{"compound": "HCHO(ads) on (CH3)3CN-precovered Mo(110) with a (CH3)3CN areal density of 2.9 × 10^14 cm⁻²", "system": "supercell area of 1.75 nm²", "method": "rev-vdW-DF2", "Bader net charge Q_ads [e]": -1.03, "change in surface work function after adsorption [eV]": -0.02, "harmonic ν_max of the adsorbate [1/cm]": 2959}
{"compound": "H2 adsorbed on Si-terminated Mo3Si(110) precovered with 8.9 Cl per nm²", "system": "1.35 nm² cell", "method": "rev-vdW-DF2", "Bader net charge Q_ads [e]": 0.00, "change in surface work function after adsorption [eV]": 0.00, "harmonic ν_max of the adsorbate [1/cm]": 4284}
{"compound": "Hf(CH3O)(MeCp)(CH3) adsorbed on Hf/N-terminated HfN(100)", "method": "rev-vdW-DF2", "Bader net charge Q_ads [e]": -0.38, "adsorbate-induced work function change, one adsorbate per 1.54 nm² [eV]": -0.16, "harmonic ν_max of the adsorbate [1/cm]": 3137}
{"compound": "SiMe3(NMe2) adsorbed on fluorinated monoclinic ZrO2(001), with 7.5 bridging F per nm²", "system": "molecularly adsorbed at 0.93 per nm²", "method": "r2SCAN+rVV10", "sum of the net atomic Bader charges over the adsorbate [e]": 0.12, "E_vac(after adsorption) − E_vac(before adsorption) [eV]": -0.88}
{"compound": "AlMe2(OiPr) adsorbed on bare wurtzite ZnO(10-10)", "system": "molecularly adsorbed at 0.75 per nm²", "method": "r2SCAN+rVV10", "sum of the net atomic Bader charges over the adsorbate [e]": 0.11, "E_vac(after adsorption) − E_vac(before adsorption) [eV]": -0.11}
{"compound": "NH2NH on Rh(211) precovered with C5HF6O2 (hfac) at 1.7 per nm²", "system": "1.78 nm² cell, hfac: hexafluoroacetylacetonate", "method": "rev-vdW-DF2", "remark": "the layer rearranges into a higher form than its reference, and a lower one may exist; the layer has a lower arrangement that the search missed; the search may have missed a lower arrangement of the layer", "Bader net charge Q_ads [e]": 0.08, "change in surface work function after adsorption [eV]": -0.24, "harmonic ν_max of the adsorbate [1/cm]": 3451}
{"compound": "atomic Si adsorbed on Si-terminated NbSi2(10-12) precovered with 9.8 C per nm²", "system": "supercell area of 1.53 nm²", "method": "rev-vdW-DF2", "remark": "the surface itself rearranges; the layer rearranges into a lower form than its reference; an adsorbed state may be short-lived; the layer has a lower arrangement that the search missed; the search may have missed a lower arrangement of the layer; may include a further rebuilding of the surface; the layer is metastable", "Bader net charge Q_ads [e]": 0.07, "change in surface work function after adsorption [eV]": 0.07, "harmonic ν_max of the adsorbate [1/cm]": 292}
{"compound": "CH2NH2(ads) on Ni2Al3(10-11) with Al termination", "method": "rev-vdW-DF2", "Bader net charge Q_ads [e]": -0.82, "adsorbate-induced work function change, one adsorbate per 1.21 nm² [eV]": -0.46, "harmonic ν_max of the adsorbate [1/cm]": 3355}
{"compound": "cyclo-CCHCHCH(O)CHCH adsorbed on Ir(100)", "method": "rev-vdW-DF2", "Bader net charge Q_ads [e]": -0.73, "adsorbate-induced work function change, one adsorbate per 1.19 nm² [eV]": -0.95, "harmonic ν_max of the adsorbate [1/cm]": 3069}
{"compound": "NH3(ads) on CH2CHCH2-precovered Ru(0001) with a CH2CHCH2 areal density of 2.9 × 10^14 cm⁻²", "system": "supercell area of 1.02 nm²", "method": "rev-vdW-DF2", "Bader net charge Q_ads [e]": 0.12, "change in surface work function after adsorption [eV]": -0.38, "harmonic ν_max of the adsorbate [1/cm]": 3449}